{"compound": "tetragonal La5PdTe4", "space_group": "I4/m, No. 87", "method": "r2SCAN", "E_form [eV per atom]": -1.6}
{"compound": "orthorhombic Ni2GeSi", "space_group": "Pmc21, No. 26", "method": "r2SCAN", "E_form [eV per atom]": -0.3}
{"compound": "orthorhombic TlAuSe", "space_group": "Cmcm, No. 63", "method": "r2SCAN", "E_form [eV per atom]": -0.3}
{"compound": "orthorhombic CeCoGa", "space_group": "Pnma, No. 62", "method": "r2SCAN", "E_form [eV per atom]": -0.4}
{"compound": "Bi12NiGa11O48", "space_group": "Cmmm", "method": "HSE06", "E_form [eV per atom]": -1.1}
{"compound": "monoclinic B7AsO12", "space_group": "P21/c, No. 14", "method": "r2SCAN", "E_form [eV per atom]": -2.4}
{"compound": "triclinic LiInSiTeSe3", "space_group": "P1, No. 1", "method": "r2SCAN+rVV10", "E_form [eV per atom]": -0.7}
{"compound": "V17S32", "space_group": "P-1", "method": "r2SCAN", "E_form [eV per atom]": -1.1}
{"compound": "monoclinic Ta3ZnSi5", "space_group": "C2, No. 5", "method": "LDA", "E_form [eV per atom]": -0.4}
{"compound": "hexagonal Nb12InSnSi4C6", "space_group": "P-6, No. 174", "method": "r2SCAN", "E_form [eV per atom]": -0.6}
{"compound": "hexagonal Ni6CdZnB4", "space_group": "P6422, No. 181", "method": "r2SCAN", "E_form [eV per atom]": -0.2}
{"compound": "trigonal ScTa3N4", "space_group": "P-3m1, No. 164", "method": "r2SCAN", "E_form [eV per atom]": -1.4}
{"compound": "NaBC", "space_group": "P-6m2", "method": "r2SCAN", "E_form [eV per atom]": -0.1}
{"compound": "orthorhombic NaB9As2P8", "space_group": "C222, No. 21", "method": "PBEsol", "E_form [eV per atom]": -0.4}
{"compound": "triclinic La7NiThTa7O32", "space_group": "P1, No. 1", "method": "r2SCANh", "E_form [eV per atom]": -3.4}
{"compound": "Fe2CoGe", "space_group": "Cmcm", "method": "r2SCAN", "E_form [eV per atom]": 0.0}
{"compound": "Sr7NiSn8O24", "space_group": "P4mm", "method": "r2SCANh", "E_form [eV per atom]": -2.3}
{"compound": "Au2AlO2", "space_group": "P-3m1", "method": "r2SCAN", "E_form [eV per atom]": -1.5}
{"compound": "Cu2Ge2WSe4S4", "space_group": "P-42m", "method": "r2SCAN", "E_form [eV per atom]": -0.4}
{"compound": "orthorhombic Nb3Sn2B4", "space_group": "Immm, No. 71", "method": "r2SCAN", "E_form [eV per atom]": -0.5}
{"compound": "NaTi5O4", "space_group": "R-3m", "method": "r2SCAN+rVV10", "E_form [eV per atom]": -2.3}
{"compound": "orthorhombic Cu2W4O11Te2", "space_group": "Ccce, No. 68", "method": "r2SCAN", "E_form [eV per atom]": -1.8}
{"compound": "orthorhombic SrYSc4Ga2Si2S2", "space_group": "Cmcm, No. 63", "method": "r2SCAN", "E_form [eV per atom]": -1.2}
{"compound": "orthorhombic FeAlN2", "space_group": "Pna21, No. 33", "method": "r2SCAN", "E_form [eV per atom]": -0.8}
{"compound": "rhombohedral Ca4Ce4Al4Ge3SiO24", "space_group": "R3, No. 146", "method": "r2SCAN+U", "E_form [eV per atom]": -3.2}
{"compound": "monoclinic Li2MgSiTe2Se2", "space_group": "Pc, No. 7", "method": "r2SCAN", "E_form [eV per atom]": -0.9}
{"compound": "monoclinic Ta4Se9", "space_group": "Cm, No. 8", "system": "spin polarization neglected", "method": "r2SCAN+D4", "E_form [eV per atom]": -0.8}
{"compound": "orthorhombic Sr5Sn2P6", "space_group": "Pbam, No. 55", "method": "r2SCAN", "E_form [eV per atom]": -1.0}
{"compound": "orthorhombic TlHgF3", "space_group": "Pnma, No. 62", "method": "HSE06", "E_form [eV per atom]": -1.6}
{"compound": "2H-vanadium ditelluride", "method": "r2SCAN+rVV10", "E_form [eV per atom]": -0.4}
{"compound": "CuGa2(SeO3)4", "space_group": "P21/c", "method": "r2SCAN+U+rVV10", "E_form [eV per atom]": -1.2}
{"compound": "trigonal Ag2MgO2", "space_group": "P-3m1, No. 164", "method": "r2SCAN", "E_form [eV per atom]": -1.0}